Computed values

a monoclinic SrAl4O7(001)/chalcopyrite CuInTe2(110) stack was studied in r2SCAN+rVV10 with HSE06 band edges, where its VBO (film relative to the substrate) equals -2.99 eV and its CBO (film relative to the substrate) equals 1.77 eV.
body-centered cubic Na(110) on top of monoclinic HfZrO4(001) [ferroelectric hafnia (100)] was studied in r2SCAN+rVV10, where its smallest cross-interface atomic separation equals 2.32 Å and its dipole-induced potential shift at the interface equals -0.98 eV.
Within r2SCAN+rVV10, Pbcn FeAl3Si2(001) on P63/mmc AuSn(10-10) is found to have a work of separation of 2.22 J/m², a smallest cross-interface atomic separation of 2.49 Å and a Φ(film) − Φ(substrate) of 0.20 eV.
a tetragonal In2S3(001)/anticotunnite Cs2S(100) stack was studied in r2SCAN+rVV10 with HSE06 band edges, where its VBO (film relative to the substrate) equals -1.80 eV and its CBO (film relative to the substrate) equals -3.09 eV.
Within r2SCAN with HSE06 band edges, a C49-TiSi2 contact on Si(110), with S segregation (remark: this method failed its lab check) is found to have a Schottky barrier to the conduction band of 0.34 eV and a Schottky barrier to the valence band of 0.78 eV.
a RuB2 contact on AlGaAs2(001) was studied in r2SCAN with HSE06 band edges (remark: this method failed its lab check), where its Schottky barrier to the conduction band equals 0.95 eV and its Schottky barrier to the valence band equals 0.79 eV.
the Ta0.7Sc0.3O2.2/4H-SiC insulator-semiconductor interface was studied in r2SCAN with hybrid band edges (remark: a learned potential made the glass; this method failed a lab check: barrier for electrons), where its electron tunneling barrier equals 0.489 eV.
Within r2SCAN+rVV10, hexagonal SrPd5(10-10) on top of tetragonal BaSrTi2O6(110) [perovskite (100)] (remark: this method failed a lab check: work of separation) is found to have a work of separation of 1.54 J/m².
Cmc21 BaMgF4(010) on Fd-3m Ge(110) was studied in r2SCAN+rVV10 with HSE06 band edges, where its VBO (film relative to the substrate) equals -6.21 eV and its CBO (film relative to the substrate) equals 2.59 eV.
Re(0001) on Si-ended La2SiO5(010) (X1 oxyorthosilicate structure) was studied in r2SCAN+rVV10, where its interfacial separation equals 2.10 Å.
F-43m ZnS(100) on P4/nmm SnO(001) was studied in r2SCAN+rVV10 with HSE06 band edges, where its VBO (film relative to the substrate) equals -0.91 eV and its CBO (film relative to the substrate) equals 2.25 eV.
Within r2SCAN with hybrid band edges, the Al0.7Si0.3O0.37N0.86/4H-SiC insulator-semiconductor interface (remark: a learned potential made the glass) is found to have a hole tunneling barrier of 0.757 eV.
Within r2SCAN+rVV10, 4H SiC(10-10) on top of orthorhombic Cu3AsS4(110) is found to have a work of separation of 2.07 J/m², a smallest cross-interface atomic separation of 1.84 Å and a dipole-induced potential shift at the interface of 0.01 eV.
Within r2SCAN+rVV10 with HSE06 band edges, P-4m2 AlGaAs2(001) [zincblende (100)] on P4/nmm BaHfN2(001) is found to have a VBO (film relative to the substrate) of 0.54 eV and a CBO (film relative to the substrate) of 0.15 eV.
Within HSE06 with r2SCAN's spin-orbit shift, the 2D heterostructure HfSSe/MoSeTe (remark: unreliable, as it has next to no gap) is found to have a computed Eg(bottom layer) of 1.592 eV and a computed Eg(top layer) of 1.411 eV.
Within HSE06 + spin-orbit coupling, Si/Si0.875Ge0.125 on Si(001) is found to have a CBO (second layer relative to the first layer) of 0.032 eV, a VBO (first layer relative to the second layer) of -0.133 eV, a computed Eg(first layer) of 1.123 eV and a computed Eg(second layer) of 1.022 eV.
Within r2SCAN+rVV10, hexagonal Si3N4(0001) on top of face-centered cubic Pd(111) (remark: this method missed its lab check) is found to have a high-frequency relative permittivity ε∞ of the film normal to the interface of 4.11.
amorphous B0.7Si0.3O1.65 on GaN was studied in r2SCAN with hybrid band edges (remark: a learned potential made the glass; this method failed a lab check: barrier for electrons), where its electron tunneling barrier equals 4.506 eV.
the P0.8Mg0.2O2.2/monolayer MoS2 insulator-semiconductor interface was studied in r²SCAN (remark: a learned potential made the glass; this method failed its lab check), where its density of the dielectric equals 2.020 g/cm3 and its relative permittivity of the insulating film at optical frequencies equals 2.019.
a zinc-blende AgI(100)/tetragonal InGaSb2(001) [zincblende (100)] stack, coincidence cell 4 was studied in r2SCAN+rVV10 with dielectric-dependent hybrid r2SCAN band edges (remark: not checked against measurements), where its VBO (film relative to the substrate) equals -1.26 eV and its CBO (film relative to the substrate) equals 1.65 eV.
Within r2SCAN with HSE06 band edges, an InBi contact on ZnO(10-10) (remark: this method failed its lab check) is found to have a Schottky barrier to the conduction band of -0.02 eV and a Schottky barrier to the valence band of 2.52 eV.
Within r2SCAN+rVV10, rutile-type RuO2(100) on top of cubic LaRu2(110) is found to have a work of separation of 4.04 J/m², a smallest cross-interface atomic separation of 1.98 Å and a Φ(film) − Φ(substrate) of 3.06 eV.
an AuIn2 contact on O-terminated diamond(001) was studied in r²SCAN, where its interfacial energy equals -1.49 J/m².
a film of Rh(111) on cubic perovskite-structured KTaO3(110) was studied in r2SCAN+rVV10, where its interfacial separation equals 1.65 Å.
Within r²SCAN, LuTi on an Al2O3 substrate (remark: a learned potential made the glass; this method failed a lab check: effective work function on HfO₂) is found to have an effective work function of the metal on the dielectric of 3.304 eV.
a Pt contact on SiGe(110) was studied in r2SCAN with HSE06 band edges, where its Schottky barrier to the conduction band equals 0.93 eV and its Schottky barrier to the valence band equals 0.10 eV.
Within r2SCAN+rVV10, Pmn21 Cu2CdSiS4(110) on P42/mnm SnO2(100) is found to have a work of separation of 0.44 J/m², a smallest cross-interface atomic separation of 2.12 Å and a dipole-induced potential shift at the interface of -1.02 eV.
an YIn contact on c-BN(001) was studied in r2SCAN with HSE06 band edges (remark: this method failed its lab check), where its Schottky barrier to the conduction band equals 3.30 eV and its Schottky barrier to the valence band equals 2.49 eV.
the NiSi2(111)–monolayer PtTe2 interface was studied in r2SCAN+rVV10, where its unrelaxed W_sep equals 0.634 J/m², its interfacial spacing equals 2.539 Å, its work function Φ of the contact equals 4.675 eV and its vacuum level change (sheet-covered minus bare surface) equals -0.050 eV.
Within HSE06 + spin-orbit coupling, the AlAs1−xPx (x = 0.25)/Zn0.0625Mg0.9375S0.5Se0.5 interface on In0.0625Al0.9375As(110) is found to have a VBO (first layer relative to the second layer) of 1.632 eV, a computed Eg(first layer) of 1.948 eV and a computed Eg(second layer) of 3.762 eV.
Within r2SCAN+rVV10, antiferroelectric PbZrO3(100) on top of orthorhombic LaInO3(001) is found to have a work of separation of 1.02 J/m², a smallest cross-interface atomic separation of 2.12 Å and a dipole-induced potential shift at the interface of 0.09 eV.
Within HSE06 + spin-orbit coupling, the AlSb/AlxGa1−xSb (x = 0.5) interface on InAs(110) is found to have a CBO (second layer relative to the first layer) of -0.028 eV, a VBO (first layer relative to the second layer) of -0.215 eV, a computed Eg(first layer) of 1.362 eV and a computed Eg(second layer) of 1.118 eV.